{"compound": "lone molybdenum adatom at a close-packed step on Mo(110) whose edge has antimony in every second site", "method": "r2SCAN+rVV10", "remark": "the adatom is metastable, as it's lower once it enters or rearranges the surface; the slab's magnetism may be an artefact; the added element's arrangement is assumed", "nearest-neighbor Mo distance at the step foot [angstrom]": 2.36, "Bader charge at the step's foot [e]": -0.04, "absolute value of the Hirshfeld magnetic moment at the step's foot [μ_B]": 0.01}